Computed values

La2NiRuO6(001) (P2_1/c, no. 14), terminated by 2 O, with NiRu beneath, from the bulk band edges by DFT-r2SCAN => electron affinity 4.56 eV